Computed values

formula, symmetry, method, result, experiment
Ti8O13, R-3, Boltzmann equation in r2SCAN, "off-diagonal fraction κOD/κL at 300 K (BTE, r2SCAN) 27.00 %; max-to-min anisotropy ratio of the phonon thermal conductivity at 300 K from r²SCAN BTE calculations 1.13; lattice thermal conductivity along the least conductive direction at 300 K (BTE, r2SCAN) 2.48 W/mK; mean ratio of phonon line width to phonon frequency at 300 K (DFT-BTE, r2SCAN) 4.50 %; κl,avg at T = 300 K (r²SCAN) 2.6 W/mK", -
NdScTe3, Cmcm, Boltzmann equation in r2SCAN+rVV10, "off-diagonal fraction κOD/κL at 300 K (BTE, r2SCAN) 5.33 %; mean ratio of phonon line width to phonon frequency at 300 K (DFT-BTE, r2SCAN) 1.69 %", -
Lu2ZrO5, Cmcm, Boltzmann equation in r2SCAN, "off-diagonal fraction κOD/κL at 300 K (BTE, r2SCAN) 2.36 %; max-to-min anisotropy ratio of the phonon thermal conductivity at 300 K from r²SCAN BTE calculations 1.60; lattice thermal conductivity along the least conductive direction at 300 K (BTE, r2SCAN) 8.69 W/mK; r2SCAN average phonon linewidth-to-frequency ratio at 300 K 1.7 %; average κL at 300 K (BTE, r2SCAN) 11.79 W/mK", -
rutile tin(IV) oxide, -, Boltzmann equation in r2SCAN+rVV10, "off-diagonal fraction κOD/κL at 300 K (BTE, r2SCAN) 0.36 %; max-to-min anisotropy ratio of the phonon thermal conductivity at 300 K from r²SCAN BTE calculations 1.50; lattice thermal conductivity along the least conductive direction at 300 K (BTE, r2SCAN) 39.89 W/mK; mean ratio of phonon line width to phonon frequency at 300 K (DFT-BTE, r2SCAN) 0.66 %; average κ_lat (r2SCAN+vdW, 300 K) 46.56 W/mK", "thermal conductivity 0.302 W/(cm K) (ceramic, 310.5 K, 98 wt% SnO2, bulk density 6.56 g/cm3)"
Y4Ga2O9, P2_1/c, Boltzmann equation in r2SCAN, "off-diagonal fraction κOD/κL at 300 K (BTE, r2SCAN) 32.04 %; mean ratio of phonon line width to phonon frequency at 300 K (DFT-BTE, r2SCAN) 3.76 %; κl,avg at T = 300 K (r²SCAN) 2.17 W/mK", -
wurtzite magnesium telluride, -, Boltzmann equation in r2SCAN+rVV10, "off-diagonal fraction κOD/κL at 300 K (BTE, r2SCAN) 0.24 %; max-to-min anisotropy ratio of the phonon thermal conductivity at 300 K from r²SCAN BTE calculations 1.20; lattice thermal conductivity along the least conductive direction at 300 K (BTE, r2SCAN) 12.61 W/mK; mean ratio of phonon line width to phonon frequency at 300 K (DFT-BTE, r2SCAN) 0.93 %; average κ_lat (r2SCAN+vdW, 300 K) 13.4 W/mK", -
BaAg2SnS4, I222, Boltzmann equation in r2SCAN+rVV10, "off-diagonal fraction κOD/κL at 300 K (BTE, r2SCAN) 16.68 %; max-to-min anisotropy ratio of the phonon thermal conductivity at 300 K from r²SCAN BTE calculations 1.50; lattice thermal conductivity along the least conductive direction at 300 K (BTE, r2SCAN) 0.68 W/mK; mean ratio of phonon line width to phonon frequency at 300 K (DFT-BTE, r2SCAN) 6.47 %; average κL at 300 K (BTE, r2SCAN) 0.83 W/mK", -
Cd2SeS, P3m1, Boltzmann equation in r2SCAN, "off-diagonal fraction κOD/κL at 300 K (BTE, r2SCAN) 0.70 %; max-to-min anisotropy ratio of the phonon thermal conductivity at 300 K from r²SCAN BTE calculations 1.01; lattice thermal conductivity along the least conductive direction at 300 K (BTE, r2SCAN) 8.12 W/mK; mean ratio of phonon line width to phonon frequency at 300 K (DFT-BTE, r2SCAN) 2.00 %; κl,avg at T = 300 K (r²SCAN) 8.19 W/mK", -
CdZnSi2P4, I-4, Boltzmann equation in r2SCAN, "off-diagonal fraction κOD/κL at 300 K (BTE, r2SCAN) 0.64 %; max-to-min anisotropy ratio of the phonon thermal conductivity at 300 K from r²SCAN BTE calculations 1.06; lattice thermal conductivity along the least conductive direction at 300 K (BTE, r2SCAN) 14.81 W/mK; r2SCAN average phonon linewidth-to-frequency ratio at 300 K 0.7 %; average κL at 300 K (BTE, r2SCAN) 15.44 W/mK", -
InSnO3, P-31m, Boltzmann equation in r2SCAN, "off-diagonal fraction κOD/κL at 300 K (BTE, r2SCAN) 1.11 %; max-to-min anisotropy ratio of the phonon thermal conductivity at 300 K from r²SCAN BTE calculations 2.49; lattice thermal conductivity along the least conductive direction at 300 K (r2SCAN) 9.90 W/mK; mean ratio of phonon line width to phonon frequency at 300 K (DFT-BTE, r2SCAN) 0.94 %; average κL at 300 K (BTE, r2SCAN) 19.84 W/mK", -
Zn2GeS4, I-42m, Boltzmann equation in r2SCAN, "off-diagonal fraction κOD/κL at 300 K (BTE, r2SCAN) 0.65 %; max-to-min anisotropy ratio of the phonon thermal conductivity at 300 K from r²SCAN BTE calculations 1.61; lattice thermal conductivity along the least conductive direction at 300 K (BTE, r2SCAN) 10.41 W/mK; mean ratio of phonon line width to phonon frequency at 300 K (DFT-BTE, r2SCAN) 1.36 %; κl,avg at T = 300 K (r²SCAN) 12.5 W/mK", -
La3Al5O12, Ia-3d, Boltzmann equation in r2SCAN, "off-diagonal fraction κOD/κL at 300 K (BTE, r2SCAN) 12.09 %; max-to-min anisotropy ratio of the phonon thermal conductivity at 300 K from r²SCAN BTE calculations 1.00; lattice thermal conductivity along the least conductive direction at 300 K (BTE, r2SCAN) 7.97 W/mK; r2SCAN average phonon linewidth-to-frequency ratio at 300 K 1.4 %; κl,avg at T = 300 K (r²SCAN) 7.97 W/mK", -